Calculated properties

When unstrained KNbO3 (cubic perovskite, Pm-3m) is measured, the density is 4.634 g/cm³ (calculated from crystal structure). Within PBE, cubic potassium niobate (KNbO3) (Pm-3m) (+3% biaxial strain in the (001) plane) is found to have a ρ of 4.365 g cm⁻³, a mean distance to the closest neighbouring atom of 2.201 Å, a minimum distance from O to its nearest neighbors of 1.991 Å, a distance from oxygen to the furthest atom in its first coordination sphere of 2.073 Å and a strain perpendicular to the (001) plane of -1.068 %.
Within PBE, monoclinic Cd6SSe5 (P2/m) is found to have a ρ of 6.548 g cm⁻³, a mean distance to the closest neighbouring atom of 2.813 Å, an a-axis lattice constant of 7.000 Å, a b-axis lattice constant of 4.030 Å, a lattice constant c of 9.902 Å and a conventional unit-cell parameter β of 90.08 deg.
cubic NiRuCuAl (F-43m) was studied in PBE, where its ρ equals 8.180 g cm⁻³, its mean distance to the closest neighbouring atom equals 2.546 Å, its a-axis lattice constant equals 5.879 Å and its mean distance between the ruthenium site and the 8 closest atoms equals 2.546 Å.
hexagonal ReSnSe4 (P-6m2) was studied in PBE+D3(BJ), where its ρ equals 7.715 g cm⁻³, its mean distance to the closest neighbouring atom equals 2.635 Å, its a-axis lattice constant equals 3.570 Å, its lattice constant c equals 12.11 Å and its mean distance between the rhenium site and the 6 closest atoms equals 2.555 Å.
cubic Ba2BiTaO6 (Fm-3m) (+1% biaxial strain in the (110) plane) was studied in PBEsol, where its ρ equals 7.891 g cm⁻³, its mean distance to the closest neighbouring atom equals 2.226 Å, its minimum distance from Bi to its nearest neighbors equals 2.310 Å, its distance from bismuth to the furthest atom in its first coordination sphere equals 2.338 Å and its strain perpendicular to the (110) plane equals -0.949 %.
orthorhombic AuCdIn8 (C222) was studied in PBEsol, where its ρ equals 8.133 g cm⁻³, its mean distance to the closest neighbouring atom equals 2.846 Å, its a-axis lattice constant equals 6.890 Å, its b-axis lattice constant equals 11.49 Å, its lattice constant c equals 6.332 Å and its mean distance between the gold site and the 8 closest atoms equals 2.840 Å.
Within PBEsol, hexagonal Zr3Co3Ge2Si (P-6) is found to have a ρ of 7.775 g cm⁻³, a mean distance to the closest neighbouring atom of 2.516 Å, an a-axis lattice constant of 6.317 Å, a lattice constant c of 3.855 Å and a mean distance between the zirconium site and the 15 closest atoms of 2.956 Å.
Within PBE, TiSiC2 (P3m1) (P3m1 order with 25% unlike pairs) is found to have a ρ of 3.511 g cm⁻³, a mean distance to the closest neighbouring atom of 1.947 Å, an a-axis lattice constant of 3.197 Å and a lattice constant c of 21.36 Å.
PtNiAl4 (I422) was studied in PBE, where its ρ equals 6.550 g cm⁻³, its mean distance to the closest neighbouring atom equals 2.567 Å, its a-axis lattice constant equals 6.025 Å, its lattice constant c equals 5.053 Å and its mean distance between the nickel site and the 10 closest atoms equals 2.575 Å.
Within PBE, monoclinic Al4P2AsSb (Cm) is found to have a ρ of 3.217 g cm⁻³, a mean distance to the closest neighbouring atom of 2.436 Å, an a-axis lattice constant of 13.48 Å, a b-axis lattice constant of 4.058 Å, a lattice constant c of 7.027 Å and a conventional unit-cell parameter β of 100.0 deg.
Measurements on Zn0.5Mn0.5Se (alloy, wurtzite, P63mc) find a density of 4.7869 g/cm³ (X-ray density, X-ray diffraction). monoclinic MnZnSe2 (Cm) was studied in PBEsol, where its ρ equals 5.054 g cm⁻³, its mean distance to the closest neighbouring atom equals 2.438 Å, its a-axis lattice constant equals 6.838 Å, its b-axis lattice constant equals 4.019 Å, its lattice constant c equals 7.029 Å and its conventional unit-cell parameter β equals 108.8 deg.
NbTaSi4 (F222) was studied in PBEsol, where its ρ equals 7.422 g cm⁻³, its mean distance to the closest neighbouring atom equals 2.542 Å, its a-axis lattice constant equals 4.765 Å, its b-axis lattice constant equals 8.389 Å, its lattice constant c equals 8.645 Å and its mean distance between the niobium site and the 14 closest atoms equals 2.856 Å.
pyrochlore gadolinium stannate (-3% biaxial strain in the (001) plane) was studied in PBE, where its ρ equals 7.740 g cm⁻³, its mean distance to the closest neighbouring atom equals 2.115 Å, its minimum distance from Sn to its nearest neighbors equals 2.050 Å, its distance from tin to the furthest atom in its first coordination sphere equals 2.069 Å and its strain perpendicular to the (001) plane equals 2.185 %.
Within PBEsol, cubic Mg4VN4 (P-43m) (+1.2% biaxial strain in the (001) plane) is found to have a ρ of 3.060 g cm⁻³, a mean distance to the closest neighbouring atom of 2.055 Å, a minimum distance from N to its nearest neighbors of 2.005 Å, a distance from nitrogen to the furthest atom in its first coordination sphere of 2.155 Å and a strain perpendicular to the (001) plane of -0.720 %.
Be2Cd4Se3Te3 (P3m1) was studied in PBEsol, where its ρ equals 5.547 g cm⁻³, its mean distance to the closest neighbouring atom equals 2.506 Å, its a-axis lattice constant equals 4.210 Å, its lattice constant c equals 21.21 Å and its mean distance between the beryllium site and the 4 closest atoms equals 2.466 Å.
tetragonal Ca2AlTaO6 (P4/mmm) was studied in PBEsol, where its ρ equals 5.531 g cm⁻³, its mean distance to the closest neighbouring atom equals 2.033 Å, its a-axis lattice constant equals 3.871 Å, its lattice constant c equals 7.695 Å and its mean distance between the calcium site and the 12 closest atoms equals 2.746 Å.